rev-vdW-DF2 gives interstitial O in the subsurface region of the Si-terminated h-MoSi₂(101̄1) surface (1.4 O atoms/nm², most stable site up to 2.15 Å deep) (remark: a host atom moved far off its site) a height of O relative to the top atomic plane of the clean surface of -0.79 Å, an O–Si nearest-neighbour distance of 1.70 Å, an O–Mo nearest-neighbour distance of 2.08 Å and a QTAIM charge of O of -1.36 e.